Calculated properties

HSE06 run on K2TiS3 [C2/c, no. 15], neutral V_S center (6-fold site), 24 atoms per supercell finished: calculated widest gap in the density of states around EF = 1.933 eV, calculated energy gap between occupied and unoccupied states = 0.960 eV
mBEEF run on BeHg3Te2S2 [Amm2, no. 38] finished: ΔHf = -0.23 eV/atom
r2SCAN+SOC run on Ir2Rh3 [P-1, no. 2], neutral V_Ir center (next to 5 Ir and 7 Rh), 30-atom supercell, Rh-rich conditions (remark: doubtful: it includes the strain energy of another functional's geometry) finished: formation enthalpy = 1.68 eV
PBEsol run on Zr5Rh4Cu [P4/mmm] finished: D(E) averaged from about 0.2 eV below to about 0.2 eV above EF = 0.885 states/eV per atom
r2SCAN run on KMgAgSe2 [P2/c, no. 13] finished: mh* (harmonic average over directions) = 0.607 mₑ
r2SCAN run on Ti4MoC4N [R-3m, no. 166] finished: length of lattice vector a = 3.045 angstrom, c-axis length = 37.42 angstrom
HSE06 run on (110) Cr3CN surface [Cmcm, no. 63], 5.3 Å thick film finished: workfunction = 3.91 eV
r2SCAN+SOC run on Pt2Pd4In [C2/m, no. 12] finished: calculated energy gap = 0.00 eV
PBEsol run on Rb2CuTaSe4 [Fddd], (010) surface, 17.3 Å film finished: surface energy = 0.24 J/m²
r2SCAN+SOC run on (11-20) V3WAl2C2 surface [P3m1, no. 156], 7.3 Å thick film finished: workfunction = 3.94 eV
r2SCAN+SOC run on (311) BaBi3 surface [Pm-3m, no. 221], 4.6 Å thick film finished: D(E) averaged from about 0.2 eV below to about 0.2 eV above EF = 0.484 states/eV per atom
r2SCAN run on RbInBiH [R3m], Ge substituting for Bi, 1 in 8 finished: length of lattice vector a = 4.638 angstrom, c-axis length = 20.42 angstrom, mean distance between the dopant and its 3 nearest neighbours = 2.689 angstrom, change in cell volume per atom = -2.203 %
EAM (force field) run on Co3Al4 [R-3m, no. 166] finished: G_VRH = 69.69 GPa, E_Hill = 179.4 GPa, c11 = 251.4 GPa, c12 = 106.0 GPa, c13 = 86.50 GPa, c33 = 210.1 GPa
r2SCAN+rVV10 run on (110) Rh8Ni surface [I4/mmm, no. 139], 5.6 Å thick film finished: surface energy = 2.89 J/m²
PBEsol run on ScMnFe2C [P4/mmm, no. 123], Si_C center, substituted fraction x = 1/8 finished: length of lattice vector a = 3.856 angstrom, c-axis length = 3.843 angstrom, mean distance between the dopant and its 6 nearest neighbours = 2.108 angstrom, change in cell volume per atom = 3.940 %
r2SCAN+SOC run on Au3SnSb2 [I4/mmm], (100) surface, 8.0 Å film finished: workfunction = 4.64 eV
LDA run on ZrHf2S6 [P-31m, no. 162] finished: mh* (harmonic average over directions) = 0.769 mₑ
r2SCAN+D3(BJ) run on wurtzite ZnTe, Hf_Zn center, substituted fraction x = 1/18 finished: net spin magnetization integrated over the cell = 2 μ_B, largest atomic spin magnetic moment = 1.007 μ_B
PBEsol run on SrSnO3 [C2221, no. 20], neutral O_i center, 40-atom cell, μi = μi(pure element) finished: formation enthalpy = 0.08 eV
PBEsol+SOC run on ScTaGa [P4/nmm], (100) surface, 9.7 Å film finished: D(E) averaged from about 0.2 eV below to about 0.2 eV above EF = 0.906 states/eV per atom
MACE-MPA-0 (machine-learned potential) run on Ga3AlAs4 [P21], Cd substituting for Ga (site 3 of 3), 1 in 12 finished: substitutional energy = 0.52 eV
LDA run on (111) AuCu3-type YTl3 surface [Pm-3m, no. 221], 8.1 Å thick film (remark: doubtful) finished: D(E) averaged from about 0.2 eV below to about 0.2 eV above EF = 0.718 states/eV per atom
r2SCAN run on MgCoGa2, thin film exposing the (010) face, around 7 Å in thickness, indices relative to the ordered structure's axes, outermost Ga exchanged for Sn finished: D(E) averaged from about 0.2 eV below to about 0.2 eV above EF = 0.619 states/eV per atom
r2SCAN run on SrRuSi2, thin film exposing the (010) face, around 8 Å in thickness, indices relative to the ordered structure's axes, outermost Ru exchanged for Fe (remark: doubtful) finished: workfunction = 3.27 eV
LDA run on Pt5Au4 [I4/mmm, no. 139] finished: D(E) averaged from about 0.2 eV below to about 0.2 eV above EF = 0.789 states/eV per atom
PBEsol run on Ag [Fm-3m], (311) surface, 12.2 Å film finished: surface energy = 1.19 J/m²; vs observed: Ag (Fm-3m): mean surface energy = 1.14 J/m² (crystal-vapour)
PBEsol run on LaAu4 [I4/mmm, no. 139] (remark: without LO-TO splitting) finished: maximum zone-center phonon frequency (no LO-TO splitting) = 175 1/cm
PBEsol run on Mg4Pt5Sn6 [Cm] finished: D(E) averaged from about 0.4 eV below to about 0.4 eV above EF = 0.401 states/eV per atom
r2SCAN run on (001) Ti2V3C4 surface [C2/m, no. 12], 19.0 Å thick film finished: surface energy = 2.40 J/m²
r2SCAN+D3(BJ) run on BiI [P-1], neutral Bi vacancy (site 4 of 4), 32-atom cell finished: mean radial shift ⟨Δr⟩ of the defect's first neighbours (negative if inward) = -0.774 angstrom, largest atomic shift in the host crystal = 2.571 angstrom
LDA run on (010) BiSeI surface [Pnma, no. 62], 6.3 Å thick film (remark: doubtful: it includes the strain energy of another functional's geometry) finished: surface energy = 0.47 J/m²
r2SCAN run on ZrMo3S7Cl [P1, no. 1], short dopant–dopant distance finished: D(E) averaged from about 0.4 eV below to about 0.4 eV above EF = 0.161 states/eV per atom